DFT results

MnAl (Pm-3m), +0.5% biaxial strain in the (110) plane by SevenNet-l3i5 (machine-learned potential) -> E$_{strained}$ − E$_{unstrained}$ 0.427 meV atom⁻¹, average in-plane stress (tensile positive) 1.046 GPa